Computed values

crystal & space group & theory & result \\
\hline
Cd3AsI2Br & Pm & r2SCAN+rVV10 shifted to the HSE06 gap & index of refraction at 16° to the a-axis for a wavelength of 589 nm 2.46; refractive index n for 589 nm light polarised at 17° to the c axis 2.58; refractive index for 589 nm light polarised parallel to the b-axis 2.62 \\
BaAl2Se4 & P4/nbm & r2SCAN+rVV10 & EFG V_zz (Ba) 6.08 ×10²¹ V/m²; EFG asymmetry parameter η at the Ba site 0.00; magnitude of e²qQ/h at the Ba site 34.7 MHz; highest NQR transition frequency for Ba 17.4 MHz; EFG V_zz (Se) -13.0 ×10²¹ V/m²; EFG asymmetry parameter η at the Se site 0.39 \\
monoclinic Co1 Sc4 Zn1 & C2/c & r2SCAN meta-GGA & formation energy per atom -0.19 eV/atom \\
orthorhombic Ag1 Ca6 Ga5 & Cmmm & r2SCAN meta-GGA & hyperbolic window width 0.00 eV; average interband contribution to Im(ε) in the 800–2500 nm range 23 \\